Calculated properties

According to rVV10, 211 MAX phase AlCTa<sub>2</sub> has a D(E) averaged from about 0.4 eV below to about 0.4 eV above E<sub>F</sub> of 0.314 states/eV per atom.
According to r2SCAN+D3(BJ)-ATM, the neutral Hf vacancy (site 1 of 2) in C<sub>2</sub>GaHf<sub>4</sub>Se (space group P-6m2) (32-atom simulation cell) has a D(E) averaged from about 0.4 eV below to about 0.4 eV above E<sub>F</sub> of 0.274 states/eV per atom.